the reaction Ru(chd)(CO)* → Ru(CO)* + chd* on Ru(0001) (chd: 1,3-cyclohexadiene) was studied in rev-vdW-DF2 (remark: close to its periodic image, so may depend on the cell's size; DFT didn't follow the whole path), where its Ru-C separation at the saddle point for the dissociating bond equals 2.84 Å, its magnitude of the imaginary frequency at the transition state in the rigid-slab approximation equals 73 1/cm, its total net Bader charge of the adsorbed species in the TS geometry equals -0.83 e and its ZPVE correction to the forward barrier height equals -0.01 eV.